Computed values

Compound, Space group, System, Method, Remark, Result
rhombohedral trinickel diselenide(0001) slab, -, 9.5 Å thick, DFT-HSE06, -, work function Φ 5.37 eV
Ag2HgSI2, Cmc2_1, -, DFT-HSE06, doubtful: it includes the strain energy of another functional's geometry, E_f -0.40 eV atom⁻¹
SrCaNI, R3m, "neutral vacancy on the Sr sublattice (V_Sr), 28-atom supercell", DD-RSH-CAM, -, calculated maximum bandgap in the neighbourhood of the Fermi energy 1.230 eV; calculated occupied-unoccupied gap 1.187 eV; total spin magnetic moment of the cell 2 μB; largest local spin magnetic moment μ_spin 0.660 μB
Zr5Ag, P4/mmm, "(101) surface, 12.2 Å film", HISS, -, calculated energy band gap 0.00 eV
K3Ta2NbO9, Cmmm, "substitutional W on the Nb site (W_Nb), 1/4 substitution", DFT-r2SCAN, -, lattice parameter a 5.639 Å; cell parameter along the b axis 16.92 Å; length of lattice vector c 3.988 Å; mean distance between the dopant and its 6 nearest neighbours 1.939 Å; per-atom volume change ΔV/V_0 -0.358 %
Li3Ta2NbCo3Al3, Imm2, -, DFT-r2SCAN, -, compression modulus 161 GPa
Cs2PdH2, I4/mmm, "substitutional Ba on the Cs site (Ba_Cs), 1/10 substitution", DFT (LDA), doubtful: it includes the strain energy of another functional's geometry, substitutional energy -0.65 eV
Pt5AuZn2, Pbam, "neutral Zn-on-Pt antisite (Zn_Pt) (site 3 of 3), 32-atom supercell, referenced to the pure elements", DFT-PBEsol, -, formation energy E_f -0.72 eV
Li4IrO5, I4/m, "(001) surface, 7.8 Å film", DFT-PBEsol, -, surface formation energy 0.81 J/m2
Ag3SnSe3, R-3, "neutral Sn-on-Ag antisite, 28-atom cell, from the pure elements", SevenNet-0 (machine-learned potential), -, formation energy E_f -0.33 eV
TiMoC2, R3m, -, DFT-r2SCAN, -, DOS within ~0.4 eV of E_F 0.083 states/eV per atom
Cd3Zn2S5, -, "(100)-oriented film, ~8 Å thick ({110} of the parent cubic lattice), outermost S replaced by Se", DFT-r2SCAN, -, calculated energy band gap 2.07 eV
V3Al, Pm-3n, "Mn substituting for Al, 1 in 8", PBEsol+DMFT, -, maximum long-time d-shell magnetic moment in the paramagnetic phase 0.428 μB; largest instantaneous d-shell magnetic moment 2.123 μB
Hf2Cu3Ga, Fmmm, -, PET-OMat-S (machine-learned potential), -, E_f -0.24 eV atom⁻¹
CsBiN, C2/m, "substitutional As on the N site (As_N), 1/8 substitution", DFT (LDA), -, DOS within ~0.4 eV of E_F 0.587 states/eV per atom
RbNaO, P4/nmm, "(100) surface, 4.0 Å film", PET-MAD-S 1.6 (machine-learned potential), -, surface formation energy 0.22 J/m2